Calculated properties

Calculations on a Cd<sub>In</sub> center in Sc<sub>6</sub>In<sub>2</sub>CN (No. 225) (1 in 8) with PBE yield an electronic density of states near the Fermi level (within about 0.4 eV) of 0.357 states/eV per atom. With PBEsol, we obtain for ordered CuTe<sub>0.5</sub>Se<sub>0.5</sub>(11-20) surface (No. 187) (6.1 Å film) an E<sub>vac</sub> − E<sub>F</sub> of 5.1 eV. With PBEsol, we obtain for Mg<sub>3</sub>Bi(111) surface (No. 221) (13.2 Å film) an E<sub>vac</sub> − E<sub>F</sub> of 3.7 eV. With PBEsol, we obtain for an In<sub>Al</sub><sup>×</sup> center (next to 4 As) in In<sub>4</sub>Al<sub>2</sub>As<sub>5</sub>Sb (No. 8) (36-atom cell) a theoretical occupied-unoccupied gap of 0.132 eV. With LDA, we obtain for a Hg<sub>Al</sub> center in In<sub>2</sub>GaAlO<sub>6</sub> (No. 187) (1 in 4) (remark: doubtful) a total spin magnetic moment of the cell of 0.125 Bohr magnetons and a largest local magnetic moment (spin contribution) of 0.025 Bohr magnetons. Calculations on the (110) surface of CoCuAl2 (P4/mmm) (6.1 Å film) with PBEsol yield a specific surface energy of 1.8 J m-2. With vdW-DF-C09, we obtain for Sn3Si (Cm) a volume of 32 A^3/atom. With PET-MAD-S 1.6 (machine-learned potential), we obtain for ZrHf<sub>5</sub>C<sub>6</sub> (No. 12) a Θ<sub>D</sub> (elastic) of 543.3 K. With PET-OMat-S (machine-learned potential), we obtain for a V<sub>N</sub><sup>×</sup> center (site 4 of 4) in Hf<sub>2</sub>Ti<sub>5</sub>N<sub>7</sub> (No. 2) (28-atom cell, from the pure elements) a formation energy E<sub>f</sub> of 3.1 eV. With r2SCAN, we obtain for cubic SrF<sub>2</sub>(111) surface (No. 225) (13.2 Å film) an ionisation energy of 8.1 eV. Measurements on SrF2 (Fm-3m) find an ionisation energy of 10.96 eV (printed as work function, counted from valence band top). With r2SCANh, we obtain for a neutral O vacancy in cuprite-type Ag2O (Pn-3m) (48-atom cell) a theoretical max. energy gap near E<sub>F</sub> of 1.550 eV and a theoretical occupied-unoccupied gap of 1.550 eV. As measured, undoped Ag2O (Pn-3m) has a band gap of 1.2 eV. With LDA, we obtain for AlNbO<sub>4</sub>(010) surface (No. 65) (6.5 Å film) an average nearest-neighbour interatomic distance of 1.868 Å, a slab thickness d between the centres of the outermost atoms of 6.009 Å and a smallest interatomic separation of 1.797 Å.